Simulation summary

Task: estimate the DFT-r2SCAN result for orthorhombic YAlN2 (010) in #33 (7.0 Å slab).
Answer: computed E_gap 2.43 eV

Q: What does DFT-PBEsol give for the (100) surface of BaCaLa in P4/nmm (9.8 Å film)?
A: The computed E_gap is 0.00 eV.

Task: estimate the DFT-r2SCAN result for monoclinic La2AuP2O (110) in #12 (8.0 Å slab).
Answer: computed E_gap 0.52 eV

Q: What does DFT (LDA) give for orthorhombic CdGePAs in #24 (remark: doubtful: the gap is so narrow that the bands may be crossed or inverted)?
A: The computed E_gap is 0.07 eV.

Q: What does HSE12s give for a (010) film of CaO3 (about 9 Å thick)?
A: The computed E_gap is 5.27 eV.

Task: estimate the DFT-HSE06 result for tetragonal LaRu2Si2N (100) in #139 (6.1 Å slab).
Answer: computed E_gap 0.00 eV

Q: What does SOGGA11 give for orthorhombic Nb6Zr2VCr3 in #65?
A: The computed E_gap is 0.00 eV.

Task: estimate the DFT-r2SCAN result for cubic CaYAuAg in #216.
Answer: computed E_gap 0.00 eV

Task: estimate the DFT-r2SCAN result for rhombohedral Sr2AuN (11-20) in #160 (7.6 Å slab).
Answer: computed E_gap 0.33 eV

Task: estimate the HSEsol result for monoclinic Fr2Tl3I5 (010) in #12 (5.1 Å slab).
Answer: computed E_gap 3.95 eV

Q: What does HSE03 give for hexagonal Mg3YSc3 (0001) in #176 (7.8 Å slab)?
A: The computed E_gap is 0.00 eV.

Q: What does DFT-HSE06 give for ZnIr2Sn2 in P-3m1?
A: The computed E_gap is 0.00 eV.

Task: estimate the DFT-HSE06 result for orthorhombic La2Ni2Ga (100) in #65 (5.9 Å slab).
Answer: computed E_gap 0.00 eV

Task: estimate the HSE03 result for orthorhombic ZrNb2Mo2 (001) in #63 (7.0 Å slab).
Answer: computed E_gap 0.00 eV

Task: estimate the HSE03 result for monoclinic Y2NiF8 (110) in #12 (11.0 Å slab).
Answer: computed E_gap 5.89 eV

Task: estimate the DFT-HSE06 result for monoclinic MgCdTe2 (010) in #12 (4.2 Å slab).
Answer: computed E_gap 1.79 eV

Q: What does mBEEF give for orthorhombic RhPtGe2 (010) in #31 (11.1 Å slab)?
A: The computed E_gap is 0.00 eV.

Q: What does WC give for the (100) surface of Pb4SnSe2Te3 in I4mm (8.9 Å film)?
A: The computed E_gap is 0.63 eV.

Task: estimate the DFT-HSE06 result for the (010) surface of MnFe3Co2 in Cmmm (17.9 Å film).
Answer: computed E_gap 0.00 eV

Task: estimate the DFT-PBEsol result for orthorhombic CsSnF3 (010) in #62 (6.8 Å slab).
Answer: computed E_gap 2.65 eV

Task: estimate the DFT-PBEsol result for tetragonal Ba3IrO7 (100) in #127 (11.6 Å slab).
Answer: computed E_gap 0.00 eV

Task: estimate the MS-PBEl result for a sheet of SnSe2 in R-3m (3 layers).
Answer: computed E_gap 0.83 eV
Experimentally, bulk SnSe2 (CdI2 type (C6), P-3m1) has a band gap of 1.0 eV (indirect).

Task: estimate the BEEF-vdW result for orthorhombic CoPd2 in #71.
Answer: computed E_gap 0.00 eV

Q: What does DFT-HSE06 give for rhombohedral SrSn2As2 (11-20) in #166 (8.4 Å slab)?
A: The computed E_gap is 0.60 eV.